crystal & case & functional & remark & result \\
\hline
dimerized Si(100)-(2×1) with one terminal Si-F bond per dimer atom & etch step F2(g) → F (on a further Si and a further Si) + F (on the site's neighbour Si), with the surface's Si-Si parted (the first reaction of F2 near the Si-Si dimer bond of (*Si)2(*SiF)SiF; biaxially strained by -2%), 1.14 nm² surface cell & r2SCAN+rVV10 & its k-points omit Γ, so the gap may be too wide & calculated electronic band gap of the thin slab prior to the step, with surface states included 1.41 eV; calculated electronic band gap of the product-adsorbed thin slab, with surface states included 1.06 eV \\
low-quartz SiO$_{2}$ (0001) surface covered with geminal silanols at 9.7 OH groups per nm² & etch step (*O)SiF3 + PF5(g) → *OPF4 + SiF4(g) (PF5 breaking the last Si-O back bond; once the site has reacted with 1 HF), 1.44 nm² surface cell & HSE06-D3(BJ)//r2SCAN+rVV10 & - & calculated electronic band gap of the thin slab prior to the step, with surface states included 7.45 eV; highest occupied level of the slab relative to the vacuum level before reaction -9.12 eV; slab conduction band minimum (CBM) including surface states, relative to vacuum, before reaction -1.67 eV \\